Computed values

Within DFT-LDA, Fe2PtAgNi4 (P4/mmm, No. 123) (remark: without LO-TO splitting) is found to have a highest phonon wavenumber at q = 0 (without LO–TO splitting) of 269 1/cm. Within PET-OMat-S (machine-learned potential), PbZn4Te5 (I-4m2, No. 119) (remark: without LO-TO splitting) is found to have a highest phonon wavenumber at q = 0 (without LO–TO splitting) of 182 1/cm. Ta3WS6 (R3, No. 146) was studied in PET-OMat-S (machine-learned potential) (remark: without LO-TO splitting), where its highest phonon wavenumber at q = 0 (without LO–TO splitting) equals 417 1/cm. Nb3S2 (I4/mmm, No. 139) was studied in GFN1-xTB (tight binding) (remark: doubtful: it relaxed to a cell whose proportions differ from the given one's by over 8%; without LO-TO splitting), where its highest phonon wavenumber at q = 0 (without LO–TO splitting) equals 242 1/cm. Within PET-OMat-S (machine-learned potential), ZrFeGa5 (P4/mmm, No. 123) (remark: without LO-TO splitting) is found to have a highest phonon wavenumber at q = 0 (without LO–TO splitting) of 288 1/cm. Cs2MnBr4 (I4/mmm, No. 139) was studied in MACE-MPA-0 (machine-learned potential) (remark: not the ground state; without LO-TO splitting), where its highest phonon wavenumber at q = 0 (without LO–TO splitting) equals 144 1/cm. C6H14O5 (C2, No. 5) (under an applied pressure of 3 GPa) was studied in r²SCAN+D3(BJ) (remark: without LO-TO splitting), where its highest phonon wavenumber at q = 0 (without LO–TO splitting) equals 3332 1/cm. VCoGe (P63mc, No. 186) was studied in DFT (r2SCAN) (remark: without LO-TO splitting), where its highest phonon wavenumber at q = 0 (without LO–TO splitting) equals 331 1/cm. alpha-Li3N (-2% (0001) biaxial strain) was studied in AM05 (remark: without LO-TO splitting), where its highest phonon wavenumber at q = 0 (without LO–TO splitting) equals 663 1/cm. Ba2TlNbO6 (R-3) was studied in MACE-MPA-0 (machine-learned potential) (remark: without LO-TO splitting), where its highest phonon wavenumber at q = 0 (without LO–TO splitting) equals 688 1/cm. Li3AuCl4 (R3m, No. 160) was studied in WC (remark: without LO-TO splitting), where its highest phonon wavenumber at q = 0 (without LO–TO splitting) equals 441 1/cm. Within SOGGA, SrGeH6 (R-3m) (remark: without LO-TO splitting) is found to have a highest phonon wavenumber at q = 0 (without LO–TO splitting) of 1701 1/cm. Sc4BiS3 (I4/mmm) was studied in MACE-MPA-0 (machine-learned potential) (remark: without LO-TO splitting), where its highest phonon wavenumber at q = 0 (without LO–TO splitting) equals 353 1/cm. Within DFT (r2SCAN), OsIn2 (Fddd) (remark: without LO-TO splitting) is found to have a highest phonon wavenumber at q = 0 (without LO–TO splitting) of 228 1/cm. InAlO3 (R3c, No. 161) (-0.5% (0001) biaxial strain) was studied in DFT (PBEsol) (remark: without LO-TO splitting), where its highest phonon wavenumber at q = 0 (without LO–TO splitting) equals 682 1/cm. Within PET-OMat-S (machine-learned potential), Ga5NSb4 (Imm2, No. 44) (remark: without LO-TO splitting) is found to have a highest phonon wavenumber at q = 0 (without LO–TO splitting) of 527 1/cm.